First-principles data

With r2SCAN, we obtain for Ba$_3$InAlSi$_2$ (space group #44) a per-atom electron population of the occupied Ba(5p) states of 6.0, an occupied Ba 5p band centre relative to E$_F$ of -13.96 eV, a per-atom electron population of the occupied In(5s) states of 1.2, an occupied In 5s band centre relative to E$_F$ of -5.87 eV, a per-atom electron population of the occupied In(5p) states of 2.6 and an occupied In 5p band centre relative to E$_F$ of -2.42 eV.

With r2SCAN, we obtain for La2IrPd3Ga4 (space group P-4m2) an interband imaginary permittivity ε″ at 3 eV of 7.8 and an interband imaginary permittivity ε″ at 5 eV of 6.6.

Calculations on Pa$_2$Se$_4$Cl (space group #46) with r2SCAN+rVV10 yield an E$_f$ of -1.65 eV per atom.

With r2SCAN, we obtain for ZrPdCu4 (space group F-43m) an average Bader volume per Zr atom of 13.3 Å^3, an average Bader volume per Pd atom of 18.2 Å^3 and an average Bader volume per Cu atom of 12.3 Å^3.

Calculations on Mn$_{23}$B$_6$ (space group #225) with r2SCAN yield a mean atomic volume of 11.2 A^3/atom.

With r2SCAN, we obtain for SrCaB5O9Cl·H2O (space group P1) a hole effective mass at 16° from [01$\bar{1}$] of 2.0 m_e, a hole effective mass at 19° from [011] of 8.1 m_e and a hole effective mass m$_h$* at 9° from the (100) normal of 27 m_e.

Calculations on C$_8$H$_7$NO$_6$ (space group #11) with r2SCAN+rVV10 shifted to the HSE06 gap yield a b-axis refractive index at 589 nm of 1.47, a principal refractive index at 589 nm (axis inclined 29° to c) of 1.79 and a 589 nm refractive index along an indicatrix axis inclined at 40° to a of 1.89.

With r2SCAN+rVV10 shifted to the HSE06 gap, we obtain for Cs$_2$KPaSe$_4$ (space group #10) a 589 nm refractive index along an indicatrix axis inclined at 49° to a of 2.18, a b-axis refractive index at 589 nm of 2.43 and a principal refractive index at 589 nm (axis inclined 32° to c) of 2.46.

Calculations on Ti$_4$VRh$_3$ (space group #139) with r2SCAN yield a ħω_p of 2.49 eV, an rms Fermi velocity ⟨v_F²⟩^(1/2) of 3.18 ×10⁵ m/s, a product of electrical resistivity ρ and carrier mean free path λ of 27.7 ×10⁻¹⁶ Ω m², a minimum plasma energy ħω_p of 1.92 eV, a largest principal value of ω$_p$ of 2.73 eV and a product of resistivity and electron mean free path along the most favourable axis of 23.4 ×10⁻¹⁶ Ω m².

With r2SCAN, we obtain for K$_2$LaNb$_6$Cl$_{18}$ (space group #148) a mean atomic volume of 24.7 A^3/atom.

Calculations on C$_{26}$H$_{28}$O$_2$S$_4$ (space group #2) with r2SCAN+rVV10 shifted to the HSE06 gap yield a 589 nm refractive index along an indicatrix axis inclined at 21° to b of 0.97, a principal refractive index at 589 nm (axis inclined 26° to c) of 1.61 and a 589 nm refractive index along an indicatrix axis inclined at 39° to a of 2.24.

Calculations on Cs$_2$NaTlCl$_4$ (space group #10) with r2SCAN+rVV10 yield a hole band mass in a direction inclined at 4° to [100] of 1.3 m_e, a hole eff. mass (b direction) of 2.0 m_e and a hole effective mass m$_h$* at 4° from the (001) normal of 2.4 m_e.

With r2SCAN, we obtain for Sc$_3$AuO (space group #127) a calculated E$_{gap}$ with SO coupling of 0.00 eV.

With r2SCAN, we obtain for VCrIrSi (space group #216) a B$_0$ of 273 GPa.

With r2SCAN+rVV10, we obtain for Ag$_4$Te$_2$SeS$_5$ (space group #38) an elastic modulus c$_{11}$ of 68.7 GPa, an elastic modulus c$_{12}$ of 7.6 GPa, an elastic modulus c$_{13}$ of 28.5 GPa, an elastic modulus c$_{22}$ of 39.5 GPa, an elastic modulus c$_{23}$ of 8.8 GPa and an elastic modulus c$_{33}$ of 27.9 GPa.

With r2SCAN, we obtain for Sc$_2$AlGe$_2$ (space group #71) an elastic modulus c$_{44}$ of 41.8 GPa, an elastic modulus c$_{55}$ of 81.9 GPa and an elastic modulus c$_{66}$ of 54.9 GPa.